{"formula": "rhombohedral LaAlO3", "sg": "R-3c", "case": "vacancy of La next to a vacancy of O, in its lowest form at each charge", "xc": "HSE06", "remark": "one charge is only metastable; not checked against measurements", "(+/0) thermodynamic transition level above the valence band edge [eV]": 0.55}